Simulation summary

- InAl4As2Sb3 (space group Cm), under uniaxial strain of -2% in the [010] direction: PET-OMAD-S+D3(BJ) (machine-learned potential) elastic strain energy 2.364 meV/atom, uniaxial stress (+ tensile, − compressive) -1.444 GPa
- SrAu2SiS3Se (space group P1): r²SCAN calculated minimum direct band gap 2.105 eV